Relaxed structures from a DFT study of the reaction ScCp3* → Sc(cyclo[CCHCHCHCH])Cp2* + H* on Al/Sc-terminated Al3Sc(111) precovered with 6.9 CH3 per nm²

They can include metastable forms and reference structures, such as a clean host or a free molecule. Learned potentials proposed many of the starting structures, and made any amorphous part.

A slab (Al84C14H42Sc28), relaxed in rev-vdW-DF2 with the first 56 atoms held:
168
Lattice="15.3199 0 0 -7.66 13.2674 0 0 0 27.5" pbc="T T F"
Sc 0 0 6
Al 7.66 0 6
Al 2.736 0.948 6
Al 10.396 0.948 6
Sc 5.471 1.895 6
Al 13.131 1.895 6
Al 0.547 2.843 6
Al 8.207 2.843 6
Al 3.283 3.791 6
Sc 10.943 3.791 6
Al -1.641 4.738 6
Al 6.019 4.738 6
Sc 1.094 5.686 6
Al 8.754 5.686 6
Al -3.83 6.634 6
Al 3.83 6.634 6
Al -1.094 7.581 6
Sc 6.566 7.581 6
Al 1.641 8.529 6
Al 9.301 8.529 6
Sc -3.283 9.477 6
Al 4.377 9.477 6
Al -0.547 10.424 6
Al 7.113 10.424 6
Al -5.471 11.372 6
Sc 2.189 11.372 6
Al -2.736 12.32 6
Al 4.924 12.32 6
Al 6.019 0.316 8.364
Al 13.678 0.316 8.364
Al 1.094 1.264 8.364
Sc 8.754 1.264 8.364
Al 3.83 2.211 8.364
Al 11.49 2.211 8.364
Sc -1.094 3.159 8.364
Al 6.566 3.159 8.364
Al 1.641 4.107 8.364
Al 9.301 4.107 8.364
Sc 4.377 5.054 8.364
Al 12.037 5.054 8.364
Al -0.547 6.002 8.364
Al 7.113 6.002 8.364
Al 2.189 6.95 8.364
Sc 9.848 6.95 8.364
Al -2.736 7.897 8.364
Al 4.924 7.897 8.364
Sc 0 8.845 8.364
Al 7.66 8.845 8.364
Al -4.924 9.793 8.364
Al 2.736 9.793 8.364
Al -2.189 10.74 8.364
Sc 5.471 10.74 8.364
Al 0.547 11.688 8.364
Al 8.207 11.688 8.364
Sc -4.377 12.636 8.364
Al 3.283 12.636 8.364
Al 7.096 1.528 10.738
Sc 2.193 2.497 10.735
Sc 7.663 4.37 10.742
Al 2.681 5.361 10.676
Al 8.149 7.226 10.7
Al 1.084 10.116 10.672
Al 3.805 11.045 10.667
Sc -1.096 11.991 10.706
Al -6.073 12.915 10.69
Al 1.638 12.975 10.707
Al 4.368 0.622 10.765
Sc 12.067 0.621 10.755
Al -0.525 1.583 10.752
Al 9.845 2.512 10.779
Al 4.924 3.489 10.77
Al 12.546 3.467 10.751
Al -0.007 4.445 10.759
Al 10.398 5.354 10.786
Sc -2.185 6.322 10.783
Al 5.449 6.306 10.762
Al 0.555 7.316 10.778
Al -4.394 8.223 10.784
Sc 3.27 8.194 10.773
Al -1.679 9.163 10.769
Al 6.011 9.172 10.761
Sc 8.742 10.072 10.752
Al -3.835 11.064 10.788
Al 6.524 11.992 10.797
Al 10.332 0.815 13.006
Al 3.197 3.958 12.954
Al 8.662 5.816 12.992
Al 4.306 9.653 12.974
Al -0.393 10.411 12.984
Sc 2.185 11.378 12.988
Al -5.544 11.528 13
Al 2.853 0.882 13.083
Al 13.064 2.031 13.068
Al 0.598 2.771 13.113
Al -1.492 4.736 13.075
Al 6.067 4.665 13.116
Sc 1.112 5.766 13.146
Al 11.453 6.521 13.105
Al 3.948 6.574 13.1
Al -1.175 7.714 13.096
Al 9.387 8.467 13.129
Al 7.158 10.364 13.135
Al -2.656 12.266 13.149
Al 7.651 0.017 13.188
Sc 15.274 0.035 13.159
Sc 5.457 1.913 13.156
Al 8.288 2.736 13.152
Sc 10.9 3.781 13.231
Sc 6.528 7.627 13.157
Sc -3.31 9.517 13.227
Al 1.656 8.551 13.263
Al 4.916 12.324 13.264
C 3.731 1.409 14.947
C 0.566 1.815 14.997
C 12.307 2.396 14.997
C 5.864 3.779 15.005
C -0.575 5.032 14.969
C 11.309 5.724 15.034
C 4.869 6.986 14.972
C 1.675 7.414 15.05
C -1.741 8.252 15.022
C 10.094 8.966 15.045
C 6.946 9.439 15.013
C 8.988 3.128 15.077
C -2.777 11.481 15.064
C 5.979 12.606 15.065
H 0.84 0.759 15.21
H 0.496 4.808 15.171
H 1.999 6.358 15.194
H 5.926 6.763 15.233
H 7.072 12.456 15.223
H 4.77 1.167 15.256
H 6.156 2.747 15.286
H 10.592 4.933 15.308
H 7.256 8.406 15.271
H -2.329 9.147 15.28
H 11.667 1.599 15.405
H 3.473 2.386 15.381
H 10.018 2.979 15.424
H 11.914 3.361 15.357
H -4.21 8.763 15.422
H -5.537 9.948 15.429
H -3.422 10.646 15.384
H 3.133 0.657 15.49
H 8.451 2.281 15.541
H 13.265 2.333 15.536
H 1.391 2.382 15.455
H 4.888 3.987 15.466
H 8.612 4.055 15.534
H -1.079 4.198 15.482
H 6.608 4.398 15.532
H -0.829 5.944 15.525
H 4.323 6.182 15.492
H 10.861 6.604 15.52
H 4.594 7.93 15.467
H 2.484 7.985 15.53
H -0.767 8.506 15.467
H 5.967 9.617 15.481
H -1.781 11.336 15.513
H 13.343 0.225 15.639
H -0.325 2.033 15.599
H -3.066 5.515 15.556
H -2.184 7.43 15.6
H 9.483 8.209 15.568
H 7.679 10.059 15.552
H 5.547 11.735 15.582
H -3.246 12.336 15.572
H 0.782 7.558 15.671
